DFT results

DD-PBE0 on r2SCAN geometries run on interstitial Pt in amorphous Si2N2O, charge q = +2, EF − E_VBM = Eg/2, mean of the per-cell minimum-energy sites (remark: not checked against measurements; a learned potential made the glass; the guest binds to a flaw of the glass in some cells) finished: solution energy relative to an isolated Pt atom = -0.37 eV